Simulation summary

Crystal	Case	Theory	Strain energy per atom [meV atom⁻¹]	Applied uniaxial stress (σ > 0 for tension) [GPa]
InSb-I	[110] axis strained uniaxially by +3.6%	SCAN	7.558	1.978